Simulation summary

We ran optB88-vdW on rev-vdW-DF2 geometries on an ordered monolayer of the thiol C8H18S (R-SH → RS* + H*, R = octyl, H* on a surface anion) on bare tetragonal SrTiO3(001), SrO-ended (grafting density 4.95 molecules/nm², 3 per simulation cell) (remark: this kind of calculation missed its lab check; such changes were mostly too negative; protons moved, so the layer isn't quite the equation's product) and found that its change in work function after coating, taken as the vacuum-level step with band bending neglected is 1.94 eV.
We ran rev-vdW-DF2 on an ordered monolayer of the silanetriol C7H10O3Si (O-H* + R-Si(OH)3 → O-Si(OH)2R* + H2O, R = benzyl) on 4H-SiC(0001), with one OH on each top Si atom (3.49 molecules per nm², 2 per cell) (remark: this kind of calculation missed its lab check; on the hexagonally stacked one of this polytype's two terraces; such changes were mostly too negative; the silanes aren't cross-linked; the uncoated slab has two close forms, which differ in work function) and found that its change in work function after coating, taken as the vacuum-level step with band bending neglected is 0.65 eV.
When an ordered monolayer of the carboxylic acid C12H25NO2 (R-COOH → RCOO* + ½ H2, R = 11-aminoundecyl) on bare Pt(111) (5 molecules per nm², 1 per cell) is calculated with rev-vdW-DF2 (remark: this kind of calculation missed its lab check; such changes were mostly too negative), the WF shift vs. uncoated substrate is -2.31 eV.
We ran optB88-vdW on rev-vdW-DF2 geometries on an ordered monolayer of the amine C18H39N (R-NH2 → RNH2*, R = octadecyl) on clean rhenium (0001) surface (grafting density 5.08 molecules/nm², 1 per simulation cell) (remark: this kind of calculation missed its lab check; such changes were mostly too negative; noisy by about 0.05 eV) and found that its WF shift vs. uncoated substrate is -3.08 eV.
When an ordered monolayer of the silanetriol C12H28O3Si (O-H* + R-Si(OH)3 → O-Si(OH)2R* + H2O, R = dodecyl) on Si(111), with one OH on each top Si atom (grafting density 3.13 molecules/nm², 2 per simulation cell) is calculated with BEEF-vdW on rev-vdW-DF2 geometries (remark: this kind of calculation missed its lab check; such changes were mostly too negative; the silanes aren't cross-linked), the change in work function after coating, taken as the vacuum-level step with band bending neglected is 0.37 eV.
We ran r2SCAN+rVV10 on rev-vdW-DF2 geometries on an ordered monolayer of the phosphonic acid C10H6F17O3P (R-PO(OH)2 → RPO3H* + ½ H2, R = 1H,1H,2H,2H-perfluorodecyl) on pristine RuAl(110) (grafting density 2.28 molecules/nm², 2 per simulation cell) (remark: this kind of calculation missed its lab check; r2SCAN+rVV10's magnetism here may be an artefact; such changes were mostly too negative) and found that its WF shift vs. uncoated substrate is -1.42 eV.
We ran rev-vdW-DF2 on an ordered monolayer of the carboxylic acid C13H23F3O2 (R-COOH → RCOO* + ½ H2, R = 12,12,12-trifluorododecyl) on bare Ir(111) (3.14 molecules per nm², 1 per cell) (remark: this kind of calculation missed its lab check; such changes were mostly too negative) and found that its WF shift vs. uncoated substrate is -1.27 eV.
We ran r2SCAN+rVV10 on rev-vdW-DF2 geometries on an ordered monolayer of the phosphonic acid C11H26NO3P (R-PO(OH)2 → RPO3H* + H*, R = 11-aminoundecyl, H* on a surface anion) on uncoated wurtzite-phase ZnO (10-10) (grafting density 2.39 molecules/nm², 2 per simulation cell) (remark: this kind of calculation missed its lab check; such changes were mostly too negative; protons moved, so the layer isn't quite the equation's product) and found that its change in work function after coating, taken as the vacuum-level step with band bending neglected is -0.01 eV.